formula; theory; remark; result
film of hexagonal CuAlO₂(101̄0) on tetragonal BaTiO₃(100); r2SCAN+rVV10; -; "work of separation W_sep 0.994 J/m²; minimum atom–atom distance between film and substrate 1.89 angstrom; interfacial dipole energy 0.482 eV"
P4/mmm Ba2Nb5O9(001) on I4/m Ga2Te5(121); r2SCAN+rVV10; this method failed a lab check: work of separation; work of separation W_sep 1.12 J/m²
film of tetragonal YSi₂(001) on PdGa(100); r2SCAN+rVV10; -; "work of separation W_sep 2.04 J/m²; minimum atom–atom distance between film and substrate 2.25 angstrom; Φ(film) − Φ(substrate) 0.00257 eV"
film of MoSi₂(110) on WSi₂(110), fit 2; r2SCAN+rVV10; -; "work of separation W_sep 5.33 J/m²; minimum atom–atom distance between film and substrate 2.60 angstrom; Φ(film) − Φ(substrate) -0.165 eV"
film of IrO₂(100) on KPrS₂(101̄4); r2SCAN+rVV10; this method failed a lab check: work of separation; work of separation W_sep 1.40 J/m²
Im-3m Nb(110) on Pmn21 Cu2ZnSiS4(010); r2SCAN+rVV10; this method failed a lab check: work of separation; work of separation W_sep 2.05 J/m²
TiN(001) on Sc2O3(110) (bixbyite structure); r2SCAN+rVV10; this method failed a lab check: a work of adhesion's change between two substrates; "work of separation W_sep 1.60 J/m²; interfacial work of adhesion (bounded above by 2γ of the metal) 1.60 J/m²; contact angle 95.7 degrees"
film of Hf(0001) on LaSeF(101̄0), fit 2; r2SCAN+rVV10; this method failed a lab check: work of separation; work of separation W_sep 0.922 J/m²
TiN(001) on Mo2N(001) (anti-anatase structure); r2SCAN+rVV10; -; "work of separation W_sep 2.17 J/m²; interfacial work of adhesion (bounded above by 2γ of the metal) 2.17 J/m²; interfacial distance 2.40 angstrom"
film of Fe(110) on rutile-type GeO₂(101); r2SCAN+rVV10; this method failed a lab check: a work of adhesion's change between two substrates; "work of separation W_sep 2.66 J/m²; interfacial work of adhesion (bounded above by 2γ of the metal) 2.66 J/m²; contact angle 93.6 degrees"
film of SrO(100) on rhombohedral GeTe(112̄0); r2SCAN+rVV10; -; "work of separation W_sep 0.366 J/m²; minimum atom–atom distance between film and substrate 3.47 angstrom; interfacial dipole energy -0.644 eV"
P6/mmm LaCu2(10-10) on R-3m KTbS2(10-14); r2SCAN+rVV10; this method failed a lab check: work of separation; work of separation W_sep 1.18 J/m²
P63/mmc Tb(10-10) on P-1 HfZrO4(001) [baddeleyite (001)], fit 2; r2SCAN+rVV10; this method failed a lab check: work of separation; work of separation W_sep 2.38 J/m²
film of Ba₂In₂O₅(100) on RuSb₂(010); r2SCAN+rVV10; -; "work of separation W_sep 2.14 J/m²; minimum atom–atom distance between film and substrate 1.98 angstrom; interfacial dipole energy -0.656 eV"
film of MnTiO₃(0001) on TlBiTe₂(0001); r2SCAN+rVV10; -; "work of separation W_sep 0.453 J/m²; minimum atom–atom distance between film and substrate 2.61 angstrom; interfacial dipole energy 0.198 eV"
film of LiPd(0001) on hexagonal La(0001); r2SCAN+rVV10; -; "work of separation W_sep 3.38 J/m²; minimum atom–atom distance between film and substrate 2.64 angstrom; Φ(film) − Φ(substrate) 1.85 eV"
film of GdAlO₃(001) on GeS(001), fit 2; r2SCAN+rVV10; -; "work of separation W_sep 0.608 J/m²; minimum atom–atom distance between film and substrate 1.88 angstrom; interfacial dipole energy 0.0209 eV"
film of ZrSi₂(001) on TiSi(110); r2SCAN+rVV10; -; "work of separation W_sep 2.26 J/m²; minimum atom–atom distance between film and substrate 2.34 angstrom; Φ(film) − Φ(substrate) 0.324 eV"
film of Bi₁₂GeO₂₀(100) on Si₂N₂O(110); r2SCAN+rVV10; -; "work of separation W_sep 1.82 J/m²; minimum atom–atom distance between film and substrate 1.62 angstrom; interfacial dipole energy -2.04 eV"
P-3m1 CaMg2As2(0001) on R-3m CdCl2(0001); r2SCAN+rVV10; -; "work of separation W_sep 0.218 J/m²; minimum atom–atom distance between film and substrate 3.06 angstrom; interfacial dipole energy 0.0265 eV"
film of Pt(111) on YRh₂(111); r2SCAN+rVV10; -; "work of separation W_sep 4.67 J/m²; minimum atom–atom distance between film and substrate 2.65 angstrom; Φ(film) − Φ(substrate) 2.18 eV"
I4/mmm TiGa3(112) on Pm-3m Sr3SnO(100); r2SCAN+rVV10; -; "work of separation W_sep 1.66 J/m²; minimum atom–atom distance between film and substrate 2.07 angstrom; Φ(film) − Φ(substrate) 1.25 eV"
film of TmAu(100) on cubic TaN(100); r2SCAN+rVV10; -; "work of separation W_sep 2.84 J/m²; minimum atom–atom distance between film and substrate 2.31 angstrom; Φ(film) − Φ(substrate) 0.589 eV"
film of Pt(111) on HoHg(110), fit 4; r2SCAN+rVV10; -; "work of separation W_sep 4.19 J/m²; minimum atom–atom distance between film and substrate 2.55 angstrom; Φ(film) − Φ(substrate) 2.08 eV"